When NaLiPo2Se2S2 in F222 is calculated with AM05 (remark: doubtful: it includes the strain energy of another functional's geometry), the ΔH_mix relative to NaPoSeS (I4̄m2) and LiPoSeS (I4̄m2) is 2.903 meV atom⁻¹.

When ordered Na₀.₇₅Li₀.₂₅PoSeS in C222 is calculated with AM05 (remark: doubtful: it includes the strain energy of another functional's geometry), the ΔH_mix relative to NaPoSeS (I4̄m2) and LiPoSeS (I4̄m2) is 2.406 meV atom⁻¹.

When ordered Na₀.₂₅Li₀.₇₅PoSeS in C222 is calculated with AM05 (remark: doubtful: it includes the strain energy of another functional's geometry), the ΔH_mix relative to NaPoSeS (I4̄m2) and LiPoSeS (I4̄m2) is 0.481 meV atom⁻¹.